DFT results

Compound, Symmetry, System, Theory, Remark, Result
In5Pt11, P2/m, -, WC, -, electronic density of states near the Fermi level (within about 0.4 eV) 0.443 states/eV per atom
sodium trithiophosphate, Cmc21, "selenium at the oxygen position, on 1 of 4 sublattice sites", HSE, -, calculated largest E_g near the Fermi energy 3.301 eV; calculated energy gap between occupied and unoccupied states 3.301 eV
Sn4Ge3Si3, Imm2, -, r²SCAN, -, formation energy 0.11 eV atom⁻¹
Nb2Co2GaSb, I-42d, -, r²SCAN, -, unit cell dimension a 5.817 Å; c 11.60 Å
Cu3Ir, R-3m, "(11-20) surface plane, 3.9 Å thick layer", r²SCAN, -, calculated band gap 0.00 eV
N3YZr2, P-3m1, "(11-20) surface plane, 9.8 Å thick layer", HSE, doubtful: it includes the strain energy of another functional's geometry, specific surface energy 2.62 J m-2
Hf3O4TiZr4, P3m1, -, r²SCAN, -, bulk elastic modulus 179 GPa
Hf2Mg3N6Ta, C2/m, "(100) surface plane, 13.3 Å thick layer", r2SCAN+SOC, doubtful: it includes the strain energy of another functional's geometry, specific surface energy 1.34 J m-2
Ga2Sc5Si, Fmmm, "niobium at the scandium position (11-fold site), on 1 of 20 sublattice sites", rev-vdW-DF2, -, electronic density of states near the Fermi level (within about 0.4 eV) 1.105 states/eV per atom
Cu8P, I4/mmm, "(100) surface plane, 11.3 Å thick layer", r2SCAN+D3(BJ), -, specific surface energy 2.14 J m-2
YSI, -, "Se substituting for S in a sheet, 1 in 12", r2SCAN+D3(BJ)-ATM+SOC, doubtful: it includes the strain energy of another functional's geometry, ΔE_sub 0.57 eV
InBP2, P3m1, "(11-20) surface, 9.0 Å film", rMS-RPBEl, -, calculated minimum vertical band gap 0.932 eV
SrRh2As2, I4/mmm, "Sn substituting for As, 1 in 10", HSE, -, electronic density of states near the Fermi level (within about 0.4 eV) 0.400 states/eV per atom
AlFeSc, Amm2, "neutral scandium vacancy (next to 5 Al, 7 Fe and 4 Sc), 36-atom host supercell, chemical potentials taken from the elemental phases", r²SCAN, -, defect formation enthalpy ΔH_f 3.05 eV
AsGeSc4Te2, P2/m, "neutral antisite germanium on the scandium sublattice (next to 1 As, 2 Ge and 3 Te), 32-atom host supercell, chemical potentials taken from the elemental phases", r²SCAN, -, defect formation enthalpy ΔH_f 2.94 eV
MoPdPt6, P4/mmm, "gallium at the platinum position (next to 4 Pd and 8 Pt), on 1 of 24 sublattice sites", r²SCAN, -, unit cell dimension a 3.926 Å; c 7.859 Å; average nearest-neighbor distance at the 12-coordinate dopant site 2.779 Å; atomic volume change ΔΩ/Ω_0 -0.199 %
Al2BFe6, P-62m, "neutral nitrogen in an interstitial position, simulation box of 27 atoms", r²SCAN, -, electronic density of states near the Fermi level (within about 0.4 eV) 0.475 states/eV per atom; spin polarisation in the vicinity of the Fermi level -45.32 %; net spin magnetization integrated over the cell 42.45 μ_B; largest local magnetic moment (spin contribution) 2.695 μ_B
AgZn2GaSe4, Pm, "In substituting for Ga, 1 in 4", MACE-MPA-0+D3(BJ) (machine-learned potential), -, ΔE_sub 0.08 eV
Al4EuRhSi2, P4/mmm, "neutral antisite rhodium on the silicon sublattice, 32-atom host supercell, chemical potentials taken from the elemental phases", HSE, doubtful: it includes the strain energy of another functional's geometry, defect formation enthalpy ΔH_f -1.41 eV
Pd6TiY, Pmm2, -, r²SCAN, -, V/N 16.1 A^3/atom
PtPd3P, C2/m, "(110) surface, 10.6 Å film", rev-vdW-DF2, doubtful: it includes the strain energy of another functional's geometry, specific surface energy 1.90 J m-2
K2OsBr6, C2/m, -, optPBE-vdW, -, total magnetic moment per atom 0.22 Bohr magnetons per atom
Ta2Ti3Ru7, P3m1, -, MS0, -, electronic density of states near the Fermi level (within about 0.4 eV) 1.039 states/eV per atom
PdSSn, P213, "(001) surface plane, 12.2 Å thick layer", HSE, -, calculated band gap 0.56 eV